{"formula": "ordered Hf0.5Zr0.5O2", "sg": "Pc, monoclinic", "case": "Sr–W complex (SrHf–WHf), polar orthorhombic phase, Hf and Zr in alternate (001) planes, charge -2, spin 1, about C1 symmetry, nucleus: W with 7 O at 2.00 to 2.20 Å, part of the defect and with the most spin", "xc": "r2SCAN on HSE06 geometries", "remark": "transition-metal guests' couplings missed their lab check; the orbital term is left out, and may be large; the isotropic part lacks core polarization; in a test radical the isotropic part was over 25% off the all-electron value", "anisotropic ¹⁸³W hyperfine coupling constant b (A∥ = a + 2b) [MHz]": 6.88}
{"formula": "monoclinic hafnium(IV) oxide", "case": "La–W complex (LaHf–WHf), charge -2, spin 3/2, about C1 symmetry, nucleus: W with 6 O at 2.03 to 2.20 Å, part of the defect and with the most spin", "xc": "HSE06", "remark": "transition-metal guests' couplings missed their lab check; the orbital term is left out, and may be large; the isotropic part lacks core polarization; in a test radical the isotropic part was over 25% off the all-electron value", "anisotropic ¹⁸³W hyperfine coupling constant b (A∥ = a + 2b) [MHz]": 1.94}
{"formula": "zinc blende Si0.5Ge0.5", "case": "W incorporated on the Si sublattice (WSi), an ordered alloy, charge 0, spin 1, about Td symmetry, nucleus: W with 4 Ge at 2.48 to 2.49 Å, part of the defect and with the most spin", "xc": "PBEsol on HSE06 geometries", "remark": "transition-metal guests' couplings missed their lab check; the orbital term is left out, and may be large; the isotropic part lacks core polarization", "anisotropic ¹⁸³W hyperfine coupling constant b (A∥ = a + 2b) [MHz]": 0.00}
{"formula": "zinc blende gallium monoarsenide", "case": "W incorporated on the Ga sublattice (WGa), charge +1, spin 1, about Td symmetry, nucleus: W with 4 As at 2.46 Å, part of the defect and with the most spin", "xc": "PBEsol on HSE06 geometries", "remark": "transition-metal guests' couplings missed their lab check; the orbital term is left out, and may be large; the isotropic part lacks core polarization", "anisotropic ¹⁸³W hyperfine coupling constant b (A∥ = a + 2b) [MHz]": 0.00}